gaseous NH2OH, name: hydroxylamine; CCSD(T)//ωB97X-D3(BJ) (remark: not checked against measurements; the ion is at best metastable); adiabatic electron affinity (anion is a weakly bound complex of fragments): -0.07 eV; vertical detachment energy of the anion (weakly bound fragments): 2.74 eV
added K atom in a-LaAlO3, in charge state +1, EF = (E_VBM + E_CBM)/2, averaged over the most favourable site per cell; r2SCAN (remark: not checked against measurements; a learned potential made the glass); dissolution energy relative to bulk K: -0.81 eV; solution energy with a gas-phase K atom as reference: -1.65 eV
gaseous BCpCl2, name: dichloro(cyclopentadienyl)borane; CCSD(T)//ωB97X-D3(BJ) (remark: not checked against measurements); vertical ionization energy: 8.90 eV; IE_ad: 8.58 eV; adiabatic electron affinity (AEA): 0.76 eV; VDE of the anion: 1.58 eV
In-Ga-O in the amorphous phase (In:Ga at. ratio 1:2), Ga atom (bonded to 4 O; 3.28 Å from the defect) at interstitial H (charge -1; as a hydroxyl; nearest metals Ga at 2.3 Å, Ga at 2.6 Å, Ga at 2.7 Å, In at 2.8 Å and Ga at 3.1 Å); r2SCAN (remark: not checked against measurements; a learned potential made the glass; metals trap two of the electrons, and in HSE06 such forms are almost never as stable as charge +1; includes a lasting rearrangement of the glass; without the cell's charged background, about 0.2 eV higher per unit of positive charge; with the core hole its sign may differ); initial-state contribution to the Ga 1s binding energy shift from the average over Ga atoms in the defect-free film: 0.04 eV; defect-induced initial-state shift in the Ga 1s binding energy of the same atom: -0.21 eV
cubic C in Fd-3m, cubic, constant hydrostatic P = −2 GPa, tension ∥ [100], other σij relaxed, σ and ε referenced to the state under P alone; RPBE (remark: not checked against measurements); ideal strength in tension (first peak of the true stress vs. strain curve): 191.2 GPa; critical engineering strain εc at peak tensile stress: 37.5 %
2H-MoS2, Ce incorporated on the Mo sublattice; HSE06 (remark: not converged with the cell's size; less sure for a partly filled d or f shell; a lower state may be missing; not checked against measurements); transition level ε(0/−1) measured from the VBM: 0.20 eV; transition level ε(0/−1) measured down from the CBM: 1.25 eV
gas-phase dissociative electron attachment e⁻ + AlH2(OMe) → AlH(OMe) + H⁻; CCSD(T)//ωB97X-D3(BJ) (remark: not checked against measurements); thermochemical threshold at 0 K: 2.88 eV
clean (010) surface of orthorhombic NiSi (Pnma setting with b < a and b < c), 1.13 nm² surface cell; rev-vdW-DF2//r2SCAN+rVV10; φ: 4.87 eV
In-Ga-O in the amorphous phase (In:Ga at. ratio 3:1), H atom (of a hydroxyl; nearest O at 0.984 and 1.92 Å; its O has In at 2.12 Å (which has 5 O), In at 2.23 Å (6 O), In at 2.25 Å (6 O)) at interstitial H (charge -1; as a hydroxyl; nearest metals In at 2.6 Å, In at 2.6 Å, In at 2.6 Å, In at 2.8 Å and In at 3.1 Å); HSE06 on r2SCAN geometries (remark: such values missed their lab check, which had only other elements; a learned potential made the glass; it may ionize in a larger cell; metals trap two of the electrons, and in HSE06 such forms are almost never as stable as charge +1; includes a lasting rearrangement of the glass); ²H quadrupole coupling constant C_Q: 0.238 MHz; quadrupolar asymmetry parameter ηQ: 0.02
Cu, Cr-vacancy complex, in the energetically most favorable arrangement on its migration route; r2SCAN (remark: a rival form or path lies close; the same calculation in PBEsol missed its lab check); relaxation volume ΔV_rel: 0.0 Å3
Au substituting for Si at the Σ13 (510)[001] symmetric tilt grain boundary in diamond-cubic Si, in charge state 0, with 1.51 nm² of boundary area per solute atom; HSE06 (remark: not checked against measurements); E_seg,min (from a bulk Si substitutional site, negative if bound): -0.90 eV
a-HfO2 (6.7 OH/nm²), dichlorobis(cyclopentadienyl)hafnium adsorbed on a full inhibitor layer of bis(dimethylamino)dimethylsilane (bound by SiMe2(NMe2)2 + H* → SiC4H12N* + C2H7N; 1.7 per nm²), less one molecule per cell,, in-plane cell area 1.19 nm², pressure of the gas 10 Pa; transition-state theory on ωB97M-V//r2SCAN+rVV10 (remark: not checked against measurements; one patch of a glass that a learned potential made; with estimated vibrations); common logarithm of the fraction of sites occupied by the intact molecule at equilibrium at 250 °C, disregarding reactions: -0.7
CH2 adsorption complex on clean Mo(110), adsorbed as the whole molecule, 0.89 per square nanometre; r2SCAN+rVV10 (remark: this method missed its lab check); E_slab+ads − E_slab − E_ads,free: -4.81 eV
Te-substituted GaAs (F-43m, As-site dopant fraction 6.25%, dopant concentration 1.4×10²¹ cm⁻³), periodic dopants in charge state q = 0, undoped lattice parameters from r2SCAN, w/o SOC; LAK on r2SCAN geometries (remark: not checked against measurements); EV(doped) − EV(undoped) with the host cores aligned: -0.091 eV; unfolded weight at the valence band edge Ev: 99 %; fraction of the valence band edge state on tellurium: 5.7 %; host-core-aligned shift of the conduction band minimum (CBM) with doping: -0.044 eV; unfolded spectral weight of the conduction band minimum: 95 %; Te character of the CBM: 1.6 %
amorphous InGaZnO4, O atom (neighbours In at 2.11 Å (which has 5 O), In at 2.12 Å (5 O), In at 2.13 Å (5 O); 2.81 Å from the defect) at an O vacancy (charge 0; the missing O was bonded to 1 In, 1 Ga and 1 Zn; nearest metals Ga at 1.7 Å, Zn at 1.8 Å, In at 2.4 Å, Zn at 3.2 Å and In at 3.4 Å); LAK with a full core hole on r2SCAN geometries (remark: such values missed their lab check; a learned potential made the glass); oxygen K-edge absorption threshold shift ΔE relative to the same atom in the absence of the defect: 0.03 eV; shift in the center of gravity of the O K-edge absorption relative to the same atom without the defect: 0.07 eV
post-reaction complex for the gas-phase ligand metathesis PtF6 + AlH(CH3)2 → PtHF5 + Al(CH3)2F, spin multiplicity 3; PW6B95-D3(BJ)//ωB97X-D3(BJ) (remark: not checked against measurements; strong spin-orbit coupling is left out); ΔH_298 with respect to the isolated reactants: -619.0 kJ mol⁻¹
gaseous RuH2Cl, name: chlorodihydridoruthenium; ωB97X-D3(BJ) (remark: a species has a lower, rearranged form); zero-point energy EZP: 0.416 eV
AlH2F* on Al-terminated Al3Ti(110); rev-vdW-DF2 (remark: this method missed its lab check); chemisorption or physisorption energy (negative if bound): -1.83 eV; formation energy relative to Al(s), HF(g) and H2(g): -2.27 eV
tetragonal Ca2Pd3Sb4 in I4/mmm, tetragonal, cell and coordinates from the r²SCAN meta-GGA; r2SCAN + Boltzmann transport with a constant mean free path (remark: this method missed its lab check; may not be converged; so anisotropic that a polycrystal's value can lie far from the mean); Hall carrier density at 295 K from the absolute value of the average Hall coefficient: 2.76 ×10²² cm⁻³; Hall mobility per nanometre of carrier mean free path (T = 295 K): 1.13 cm²/Vs
cubic AlAs4In3 in P-43m, cubic, N incorporated on the As sublattice, ordered alloy; HSE06; distance between N and its nearest neighbor Al in the 0 charge state: 1.93 Å; distance of the N atom from the lattice site, charge 0: 0.06 Å
clean Ru(0001), reaction Hf(OtBu)4 → C16H35HfO4* + H* (by C-H scission; Hf(OtBu)4 = tetrakis(tert-butoxo)hafnium) at a full inhibitor layer of bis(dimethylamino)dimethylsilane (bound by SiMe2(NMe2)2 → SiC6H17N2* + ½ H2; 1.9 per nm²), less one molecule per cell,, in-plane cell area 1.57 nm², pressure of the gas 10 Pa; transition-state theory on optB88-vdW//r2SCAN+rVV10 (remark: not checked against measurements; assumes that the H is carried off; with estimated vibrations); log10 of the net rate per site in s⁻¹ at 150 °C, ignoring competing reactions: 3.3; log10 of the net rate per site in s⁻¹ at 250 °C, ignoring competing reactions: 3.3; log10 of the net rate per site in s⁻¹ at 350 °C, ignoring competing reactions: 2.0
methylated amorphous SiO2 as a model for SiOCH, with 2.8 Si–CH3 nm⁻² and 1.4 OH nm⁻², reaction Ru(dmbd)(CO)3 → Ru(dmbd)(CO)2* + CO (Ru(dmbd)(CO)3 = tricarbonyl(2,3-dimethylbutadiene)ruthenium) at a full inhibitor layer of acetic acid (bound by AcOH + OH* → C2H3O2* + H2O; 0.7 per nm²), 1.45 nm² supercell; r2SCAN+rVV10 (remark: not checked against measurements; an unconfirmed saddle; one patch of a glass that a learned potential made; the slab may have a lower form); ETS relative to the separated reactants: 1.05 eV; energy barrier with respect to the adsorbed state: 1.65 eV; transition-state destabilization by the inhibitor (positive if raised), inhibited minus uninhibited surface at their respective best sites: 0.12 eV
cubic Os3Sn7 in Im-3m, cubic, cell and coordinates from the r²SCAN meta-GGA; PBEsol + Boltzmann transport with a constant relaxation time (remark: the same calculation in r2SCAN missed its lab check on Hall coefficients for a constant mean free path); ordinary low-field Hall coefficient RH at 295 K (negative for electrons): 10.0 ×10⁻¹⁰ m³/C
aqueous-phase [SnCl(H2O)5]3+, octahedral structure, 2S + 1 = 1; B3LYP-D4/C-PCM with 12 explicit outer waters; d_avg(Sn–Cl): 2.373 Å; average Sn–OH₂ bond length: 2.106 Å; hydrogen-bond number NHB (donor: solute, acceptor: outer waters): 9; number of hydrogen bonds accepted from outer-sphere water molecules: 1
hydroxylated α-Al2O3(0001), with 15.3 bridging OH per nm², band of the O-H stretch of hydrogen-bonded OH bonded to two Al (mixed with the O-H stretch of weakly hydrogen-bonded OH bonded to two Al; the highest in wavenumber of 3 such; one mode per cell) at the reacting site after the step O-H* + SiMe3Cl → O-SiMe3* + HCl, 1.4 nm² cell; rev-vdW-DF2 (remark: not checked against measurements; the product may have lower forms); absolute IR intensity A per cell (E-field perpendicular to the surface): 91 km/mol
gas-phase reaction In(iPr)3 → InH(iPr)2 + propene; ωB97M(2)//PBE0-D3(BJ) (remark: not checked against measurements); HTS − H_reactants at 298 K, single step: 139.2 kJ mol⁻¹
4H-SiC in P63mc, P on Si's site next to interstitial H, on the quasi-cubic site of Si, net spin 0 μB at charge +2 and 1 μB at charge +1, in a metastable form at charge +1; r2SCAN (remark: one charge is never the lowest (negative U); it has rearranged away from the named sites; the pair isn't bound at some charges; one vibration describes it poorly; from an extrapolated curve; such barriers missed their lab check, and real ones can be far lower); electron capture barrier Eb (classical, CCD, initial charge state q = +2): 0.01 eV; Marcus barrier for electron capture in charge state +2: 0.00 eV; ΔEb for h⁺ capture (Marcus), initial charge state +1: 0.22 eV
amorphous In-Ga-Zn oxide (In:Ga:Zn = 4:2:3), Ga atom (bonded to 4 O at 1.80 to 1.94 Å), defect-free, quenched sample 3; r2SCAN with semicore states (remark: such values missed their lab check; a learned potential made the glass); C_Q(⁷¹Ga): -24.5 MHz
dissociation of adsorbed H2O into adsorbed OH and H on Rh(111); harmonic transition-state theory on RPBE//rev-vdW-DF2; log10 of the forward rate constant in s⁻¹ at 200 °C: 3.5; log10 of the forward rate constant in s⁻¹ at 300 °C: 5.0; log10 of the forward rate constant in s⁻¹ at 400 °C: 6.1; base-10 logarithm of the per-site reverse rate constant in s⁻¹ at 300 °C and unit coverages: 7.3; log10 of the probability of reaction per surface impingement from the gas at 300 °C: -9.6
gas-phase reaction ZrCp2Me2 + NH3 → ZrCp2Me(NH2) + CH4; ωB97M-V//PBE0-D3(BJ) (remark: not checked against measurements); ΔH_rxn at 298 K: -105.5 kJ mol⁻¹; Gibbs free energy of reaction at 298 K and 1 bar: -100 kJ mol⁻¹; Gibbs free energy of reaction at 500 K and 1 bar: -96 kJ mol⁻¹; Gibbs free energy of reaction at 700 K and 1 bar: -92 kJ mol⁻¹
amorphous 5:1:6 indium-gallium-zinc oxide, O atom (bonded to 1 In, 1 Ga and 2 Zn; 3.04 Å from the defect) at an O vacancy (charge +2; the missing O was bonded to 3 In and 1 Zn; nearest metals In at 2.4 Å, In at 2.5 Å, Zn at 2.7 Å, In at 2.9 Å and Zn at 3.1 Å); HSE06 on r2SCAN geometries (remark: such values missed their lab check; a learned potential made the glass); ¹⁷O quadrupole coupling C_Q (eQV_zz/h): 4.76 MHz
amorphous 2:1:2 indium-gallium-zinc oxide, Zn atom (bonded to 4 O; 3.95 Å from the defect) at interstitial H (charge +1; as a hydroxyl; nearest metals Zn at 2.5 Å, Zn at 2.6 Å, In at 2.8 Å, Zn at 2.9 Å and Zn at 3.0 Å); r2SCAN (remark: not checked against measurements; a learned potential made the glass; without the cell's charged background, about 0.2 eV higher per unit of positive charge; with the core hole its sign may differ); initial-state contribution to the Zn 1s binding energy shift from the average over Zn atoms in the defect-free film: -0.04 eV; defect-induced initial-state shift in the Zn 1s binding energy of the same atom: 0.13 eV